the P-4m2 phase of GaAlAs$_{2}$ in which carbon substitutes for 6.25% of the arsenic atoms (1.4×10²¹ dopants per cm³) (ordered alloy, periodic array of neutral dopants, at the undoped r2SCAN lattice, no spin-orbit coupling) was studied in LAK on r2SCAN geometries (remark: not checked against measurements), where its shift on doping of the lowest level into which the conduction band edge splits equals -0.069 eV, its spectral weight of the lowest level into which the conduction band edge splits equals 47 %, its shift on doping of the second-lowest level into which the conduction band edge splits equals 0.104 eV and its spectral weight of the second-lowest level into which the conduction band edge splits equals 49 %.

Within LAK on r2SCAN geometries, a Zn atom (bonded to 5 O; 2.96 Å from the defect) at an O vacancy holding one H (charge -1; as H on metal; the missing O was bonded to 1 Ga and 2 Zn; nearest metals Zn at 1.5 Å, Ga at 1.6 Å, Zn at 1.9 Å, Ga at 3.2 Å and Zn at 3.2 Å) in amorphous Ga-Zn oxide (Ga:Zn = 1:2) (remark: such values missed their lab check; a learned potential made the glass; metals trap two of the electrons, and in HSE06 such forms are almost never as stable as charge +1) is found to have a quadrupole coupling C_Q of ⁶⁷Zn of -16.7 MHz.

Within transition-state theory on PBEsol, an isolated Au adatom on Mo(100) (remark: the same calculation in r2SCAN+rVV10 missed its lab check on barriers; a lower route may have been missed) is found to have a rate per path of hopping in the second easiest direction (25 °C) of 300 s⁻¹, a rate per path of hopping in the second easiest direction (100 °C) of 27000 s⁻¹, a rate per path of hopping in the second easiest direction (250 °C) of 4.5e+06 s⁻¹ and a rate per path of hopping in the second easiest direction (400 °C) of 7.6e+07 s⁻¹.

The band of the O-H stretch of hydrogen-bonded OH bonded to Ga and In (one mode per cell) at the reacting site after the step O-SiH3* + H2O → O-SiH2(OH)* + H2 (earlier: SiH3(NiPr2) binds at O-H and loses NiPr2 as HNiPr2) on amorphous InGaZnO4 with 6.9 OH per nm² (1.2 nm² cell) was studied in PBEsol (remark: one small patch, and a learned potential made the glass; the product may have lower forms), where its mean length of the stretching bonds equals 1.013 Å.

An O atom (bonded to 4 In at 2.12 to 2.29 Å) in amorphous indium gallium oxide with an atomic In:Ga ratio of 3:1 (defect-free, quenched sample 7) was studied in LAK on r2SCAN geometries (remark: such values missed their lab check; a learned potential made the glass), where its quadrupole coupling C_Q of ¹⁷O equals -1.62 MHz.

The point defect Ba$_\text{Mg}$ in rutile magnesium difluoride (P4$_{2}$/mnm) (in the growth that favours it most, with chemical potentials relative to the elements of -1.15 eV for Ba and 0 eV for Mg) was studied in r2SCAN with HSE06 band edges + a polaron self-interaction correction (remark: not converged with the cell's size; not checked against measurements), where its formation energy with Fermi level at valence band top (charge +1) equals 0.95 eV.

Nb in place of one Al atom 2.2 Å below the Al/Rh-terminated RhAl(110) surface was studied in rev-vdW-DF2, where its height of Nb above the clean surface's top atoms equals -2.06 Å, its displacement of Nb from the lattice site equals 0.13 Å, its distance from Nb to the nearest Rh equals 2.50 Å, its distance from Nb to the nearest Al equals 3.01 Å, its Bader charge of Nb equals 1.34 e and its largest displacement of a host atom equals 0.11 Å.

gaseous PtCpMe3 (name: (cyclopentadienyl)trimethylplatinum) was studied in binary-encounter-Bethe (BEB) theory on Hartree-Fock orbitals with an ωB97M-V threshold (remark: not checked against measurements), where its total electron-impact ionization cross section at 10 eV equals 0.862 Å², its total electron-impact ionization cross section at 12 eV equals 1.82 Å², its total electron-impact ionization cross section at 15 eV equals 4.16 Å², its total electron-impact ionization cross section at 20 eV equals 9.61 Å², its total electron-impact ionization cross section at 30 eV equals 17.7 Å² and its total electron-impact ionization cross section at 50 eV equals 24.3 Å².

Within r²SCAN, Re on Nb's site in ferroelectric LiNbO3 (R3c) is found to have a distance from the Re atom to its nearest neighbour, O (charge +2) of 1.78 Å, a displacement of the Re atom from the lattice site (charge +2) of 0.07 Å, a distance from the Re atom to its nearest neighbour, O (charge +1) of 1.78 Å, a displacement of the Re atom from the lattice site (charge +1) of 0.07 Å, a distance from the Re atom to its nearest neighbour, O (charge 0) of 1.88 Å and a displacement of the Re atom from the lattice site (charge 0) of 0.09 Å.

A freestanding 1.84 nm thick membrane with (110) surface orientation, made of nickel (Fm$\bar{3}$m) (15 atomic layers) was studied in r2SCAN on rescaled PBEsol geometries, where its density of states at the Fermi level equals 1.22 states/(eV atom).

the reaction IrO(MeCp)* → Ir(MeCp)* + O* on Ir(211) was studied in harmonic transition-state theory on rev-vdW-DF2 (remark: this method missed its lab check on barriers; an adsorbate's ring lies on the surface, and has nearly left its metal), where its log10 of the forward rate constant in s⁻¹ (200 °C) equals 9.0, its log10 of the forward rate constant in s⁻¹ (300 °C) equals 9.7 and its log10 of the forward rate constant in s⁻¹ (400 °C) equals 10.1.

The removal of one surface atom as Au(g) on Au(111) surface carrying 27.5 adsorbed oxygen atoms per nm², with no termination before adsorption (0.87 nm² cell) was studied in r2SCAN+rVV10 (remark: not checked against measurements; a rebuilt layer, which a real surface needn't reach; an upper bound), where its removal energy (at the easiest site found, with any ligands taken from the surface) equals 4.42 eV.

Within transition-state theory on ωB97M-V//r2SCAN+rVV10, the reaction SiH2Cl2(g) + H* → SiH2Cl* + HCl(g) (exchange with a surface group; the molecule's Cl atom bonds to the surface group's H atom, and the rest of the molecule stays on the surface) at a surface Ga atom on H-covered GaN(0001) (H on three top atoms in four, 1.05 nm² cell) (remark: not checked against measurements; the products lie above the transition state) is found to have a log10 of the rate of crossing the barrier in s⁻¹ (from the gas at 1 Torr, per free site, 700 °C) of -0.5, a log10 of the rate of crossing the barrier in s⁻¹ (from the gas at 1 Torr, per free site, 900 °C) of -0.1, a log10 of the rate of crossing the barrier in s⁻¹ (from the gas at 1 Torr, per free site, 1100 °C) of 0.3, a log10 of the rate constant of crossing the barrier in s⁻¹ (from an intermediate, 700 °C) of 5.8, a log10 of the rate constant of crossing the barrier in s⁻¹ (from an intermediate, 900 °C) of 6.9 and a log10 of the rate constant of crossing the barrier in s⁻¹ (from an intermediate, 1100 °C) of 7.7.

Within r²SCAN, a nearest-neighbor P$_\text{In}$–Mg$_\text{In}$ pair in indium monophosphide (charge +1, Cs symmetry, local vibrational mode: the 9th highest of 12 found about its light atoms, in a phonon gap) (remark: further local modes may be missing) is found to have an angle of the motion from a ⟨110⟩ direction (for the defect's Mg) of 11 degrees.

the aqueous-phase reaction of F⁻ with the gallium silicate model cluster SiF$_{3}$–OGa(OH)$_{2}$(H$_{2}$O) that breaks the Si–O bond (3 further explicit waters, etchant at 1 mol/L, associative path) was studied in r2SCAN-D4/SMD//B3LYP-D4 (remark: this method missed its lab check; the metal has fewer neighbors than in many solids, so may react far more easily than its film; the metal may hold too few waters; forms with a further bridge, which can be much lower, were left out), where its Gibbs energy barrier at 25 °C (largest rise from the reactants or any minimum reached first) equals 29.6 kJ/mol and its log10 of the Eyring rate per bond in s⁻¹ (25 °C, 1 mol/L of etchant) equals 7.6.

Within RPBE ΔSCF on r2SCAN+rVV10 geometries, a surface Ta atom (bonded to 3 N, and to 2 O of the adsorbate; level with the adsorbate-free surface's top heavy atom) beside reacted hexafluoroacetylacetone (enol) (split into C5HF6O2 (on Ta) and H (on Ta)) on bare θ-TaN(0001), ending in Ta (coverage 1.12 per nm²) (remark: its lab check passed, but had no case like this; the surface is metastable, as it has a lower form; its calibration, in a metal, may not carry over; other products may be lower) is found to have a core-level Ta 4f7/2 binding energy (from the Fermi level, calibrated to one measured line) of 23.27 eV.

Within rev-vdW-DF2 on r2SCAN+rVV10 geometries, the reaction La-O + NH3 → La-NH2 + H-O of one molecule with one La-O bond in amorphous La2Hf2O7 (at one 2.41 Å bond picked for a low transition state and for a low product, with the attacked La bonded to 6 O, and the leaving O to 1 Hf and 2 La at angles of 86° and 117° to the bond) (remark: not checked against measurements; a learned potential made the glass; other bonds change too; the search is unsure in glasses with a metal; the energy may include a settling of the glass) is found to have an energy of the molecule beside the bond before it reacts (relative to the free gas and the empty glass) of 0.09 eV.

a 3-atom Cu nanocluster on the CH$_{3}$-capped Si(111) surface, one CH$_{3}$ per top Si atom (lowest form found, unreacted with the surface) was studied in r2SCAN+rVV10 (remark: this method missed its lab check; may include a change of the surface itself; an atom lies within the surface; the lowest form lies wholly beneath the top layer; a much lower form may have been missed; rests on an intact structure that is metastable against reacting with the surface; the flat form may be barely stable, or a saddle; the flat form isn't level), where its energy per atom relative to the bulk metal equals 1.78 eV and its binding energy per atom against free atoms (positive if bound) equals 2.36 eV.

Within r2SCAN+rVV10, (H3Si)3N adsorbed on pristine Ti(0001) (coverage 0.84 per nm², reacted: split into Si3NH3 (on Ti) and 6 × H (on Ti), 6 Si-H bonds opened) (remark: may include a change of the slab's magnetic state; the slab's magnetism is unchecked; the slab's magnetism is probably much exaggerated) is found to have a shortest bond from adsorbate Si to surface Ti of 2.45 Å, a shortest bond from adsorbate N to surface Ti of 2.14 Å and a shortest bond from adsorbate H to surface Ti of 1.90 Å.

Within optB86b-vdW, two MoSSe layers in AbA AbA stacking, the top one S-Mo-Se and the bottom one Se-Mo-S from below (under a vertical pressure of 2 GPa, sites lettered from the bottom, anions in capitals) (remark: not checked against measurements; sensitive to the choice of valence shells) is found to have an energy (enthalpy) relative to AbA BcB stacking of 144.44 meV per unit cell and an interlayer spacing between the facing atomic planes of 3.395 Å.

Within r2SCAN ΔSCF, an O atom (neighbours Ga at 1.81 Å (which has 4 O), Zn at 1.93 Å (4 O), Ga at 1.93 Å (5 O); 3.43 Å from the defect) at an O vacancy (charge +2; the missing O was bonded to 2 Ga and 1 Zn; nearest metals Ga at 1.9 Å, Ga at 2.0 Å, Zn at 2.0 Å, Zn at 3.2 Å and Ga at 3.3 Å) in amorphous gallium zinc oxide with an atomic Ga:Zn ratio of 2:1 (remark: not checked against measurements; a learned potential made the glass; includes a lasting rearrangement of the glass; without the cell's charged background, about 0.2 eV higher per unit of positive charge) is found to have a core-level O 1s binding-energy shift (relative to its element's mean in the defect-free film) of -0.46 eV.

A nearest-neighbor Va$_\text{O}$–W$_\text{Hf}$ pair in monoclinic hafnium(IV) oxide (charge +2, spin 1, on the O site with 3 Hf at a mean 2.08 Å, about C1 symmetry, nucleus: O with 1 W at 2.17 Å and 3 Hf at 2.17 to 2.23 Å, 2.17 Å from the atom with the most spin) was studied in HSE06, where its principal ¹⁷O hyperfine value (smallest in size) equals -0.56 MHz, its principal ¹⁷O hyperfine value (middle in size) equals -3.71 MHz, its principal ¹⁷O hyperfine value (largest in size) equals -8.20 MHz and its core-polarization part of the isotropic ¹⁷O hyperfine coupling equals 1.32 MHz.

Within ωB97M-V/SMD//B3LYP-D4, the aqueous cleavage of the Si-O bond of Si(OH)3-OGe(OH)3 (a cluster model of SiGe's oxide) by OH⁻ with N(CH3)4⁺ (3 further explicit waters, etchant at 1 mol/L, its parts already together, associative path) (remark: this method missed its lab check) is found to have a gas-phase electronic part of the Gibbs energy barrier at 25 °C of 41.5 kJ/mol, a continuum solvation part of the Gibbs energy barrier at 25 °C of 9.9 kJ/mol, a zero-point part of the Gibbs energy barrier at 25 °C of -8.5 kJ/mol, a thermal enthalpy part of the Gibbs energy barrier at 25 °C of -0.7 kJ/mol and an entropic (-TΔS) part of the Gibbs energy barrier at 25 °C of 1.7 kJ/mol.

Within r²SCAN, the point defect Li$_\text{i}$ in magnesium aluminium oxide spinel (Fd$\bar{3}$m) is found to have a Bader charge of the Li atom (defect charge +1) of 0.88 e.

Within detailed balance with unit sticking on optB88-vdW//rev-vdW-DF2, SiF3I adsorbed on Si-terminated ZrSi2(021) (axes c < a < b) (remark: the same calculation in rev-vdW-DF2 missed its lab check on binding energies) is found to have a log10 of the desorption rate constant in s⁻¹ (200 °C) of 11.7, a log10 of the desorption rate constant in s⁻¹ (300 °C) of 12.4 and a log10 of the desorption rate constant in s⁻¹ (400 °C) of 12.8.

Within r2SCAN + one-dimensional multiphonon theory with HSE06 coupling, a nearest-neighbor Va$_\text{O}$–Ti$_\text{Ga}$ pair in monoclinic gallium sesquioxide (on the Ga site with 6 O neighbours at a mean 2.00 Å and the O site with 3 Ga neighbours at a mean 1.87 Å, net spin 0 μB at charge +1 and 1 μB at charge 0) (remark: the pair isn't bound at some charges; from an extrapolated curve; such values missed their lab check badly, and real capture can be far faster) is found to have a direct multiphonon capture cross-section at 300 K (electron capture at charge +1) of 2.8e-16 cm².

Hf(CH3) adsorbed on Si-terminated HfSi(210) (axes b < c < a) was studied in rev-vdW-DF2 (remark: this method missed its lab check), where its formation energy (against Hf(s), CH4(g) and H2(g)) equals 0.90 eV.

A Ga atom (bonded to 4 O at 1.82 to 1.87 Å) (the lower in coupling of 2 such) in amorphous In-Ga-Zn oxide (In:Ga:Zn = 3:2:1) (defect-free, quenched sample 6) was studied in LAK on r2SCAN geometries (remark: such values missed their lab check; a learned potential made the glass; the sign means little, as η is near 1), where its quadrupole coupling C_Q of ⁷¹Ga equals 10.3 MHz.

The point defect Cu$_\text{Al}$ in sapphire (aluminum(III) oxide) (net spin 2 μB at charge 0 and 1 μB at charge -1) was studied in DD-r2SCAN (remark: such values missed their lab check), where its vertical emission energy if radiative (electron capture at charge 0) equals 5.45 eV, its vertical photoionization energy (electron release from charge -1) equals 8.03 eV, its vertical emission energy if radiative (hole capture at charge -1) equals 2.12 eV and its vertical photoionization energy (hole release from charge 0) equals 4.70 eV.

Pca2_1 ZrO$_{2}$:Sc with 6.25% Sc on the cation sublattice and 1.56% compensating plus 3.12% uncompensated V_O on the O sublattice (stress-free, one quasi-random Zr30Sc2O61 cell, uniform polarization reversal through the tetragonal structure) was studied in PBEsol (remark: the same calculation in r2SCAN+rVV10 missed its lab check; probably an upper bound; real films switch at far lower fields), where its intrinsic coercive field from the path's steepest slope (forward) equals 7.3 MV/cm and its intrinsic coercive field from the path's steepest slope (backward) equals 7.3 MV/cm.

A vacant C site neighboring a vanadium atom occupying a Si lattice site in 4H-carborundum (4H polytype, charge 0, spin 1/2, on the hexagonal site of C and the hexagonal site of Si, about Cs symmetry, nucleus: C with 3 Si at 1.86 to 1.89 Å and 1 V at 2.05 Å, 2.05 Å from the atom with the most spin, mean of 2 alike) was studied in r2SCAN on HSE06 geometries (remark: in a test radical the isotropic part was over 25% off the all-electron value), where its isotropic ¹³C hyperfine coupling a equals -17.2 MHz and its axial ¹³C hyperfine coupling b (A∥ = a + 2b) equals -0.50 MHz.

Within HISS + one-dimensional multiphonon theory with HSE06 coupling, the point defect Cd$_\text{Zr}$ in monoclinic zirconium(IV) oxide (P2$_{1}$/c) (net spin 2 μB at charge +2 and 1 μB at charge +1) (remark: the same atoms are lower as another defect; the carrier changes its orbital on the way; the host also self-traps holes; from an extrapolated curve; such values missed their lab check badly, and real capture can be far faster) is found to have a direct multiphonon capture cross-section at 300 K (hole capture at charge +1) of 1.3e-17 cm².